Calculated properties

[r2SCAN+rVV10] Ba2As2Se5 (No. 9): states at the Fermi level = 0.23 per eV per atom
[DFT (r2SCAN)] SrMg3Si3 (No. 63): states at the Fermi level = 0.15 per eV per atom
[DFT (r2SCAN)] Cu3Zn (No. 139): states at the Fermi level = 0.27 per eV per atom
[DFT (r2SCAN)] Sc4Zn3Al (R-3m): states at the Fermi level = 0.70 per eV per atom
[DFT (r2SCAN)] CuAu5 (C2/m): states at the Fermi level = 0.27 per eV per atom
[DFT (r2SCAN)] Hf4RhPd3 (No. 6): states at the Fermi level = 0.69 per eV per atom
[r2SCAN+U] CoCrRuO6 (P42nm): states at the Fermi level = 0.16 per eV per atom
[DFT (r2SCAN)] Pa2Ir6B (No. 225): states at the Fermi level = 0.47 per eV per atom